* ordered Ni2Ge0.5Si0.5, (010) thin film, slab thickness of about 10 Å, surface indexed in the ordered cell: GGA-PBEsol density of states N(E) averaged over approximately E_F ± 0.2 eV 0.625 states/eV per atom